DFT results

Within HSE06, the Nb-N pair (Nb_Hf–Nᵢ) in monoclinic hafnium(IV) oxide (q = -1, S = 1/2, approximately C1 symmetry) (remark: this charge is never the stable one) is found to have a total net spin on hafnium atoms of 0.03 electrons, a total net spin on nitrogen atoms of 0.02 electrons, a total net spin on niobium atoms of 0.80 electrons and a total net spin on oxygen atoms of 0.15 electrons.
Within DD-PBE0 on HSE06 geometries, substitutional W on the Hf site (W_Hf) in ordered Hf₀.₅Zr₀.₅O₂ in Pc (polar orthorhombic phase, alternating Hf/Zr (001) layers, charge state -1, S = 3/2, approximately C1 symmetry) is found to have a total net spin on hafnium atoms of 0.04 electrons, a total net spin on oxygen atoms of 0.63 electrons, a total net spin on tungsten atoms of 2.17 electrons and a total net spin on zirconium atoms of 0.15 electrons.
Within DD-PBE0 on HSE06 geometries, substitutional Mn on the Hf site (Mn_Hf) in zircon-type hafnium(IV) silicate (charge state -2, S = 5/2, approximately D2d symmetry) is found to have a total net spin on hafnium atoms of 0.01 electrons, a total net spin on manganese atoms of 4.70 electrons, a total net spin on oxygen atoms of 0.28 electrons and a total net spin on silicon atoms of 0.02 electrons.
Within HSE06, the Hf-Hf pair (Hf_Si–Hf_Si) in β-trisilicon tetranitride (q = -1, S = 1/2, approximately C1 symmetry) is found to have a total net spin on hafnium atoms of 0.57 electrons, a total net spin on nitrogen atoms of 0.29 electrons and a total net spin on silicon atoms of 0.14 electrons.